WC run on Zn5HgS5Se (P3m1, #156) finished: electron band mass = 0.13 m0
MS2 run on GaLaB2O6 (R-3, #148) finished: electron band mass = 1.52 m0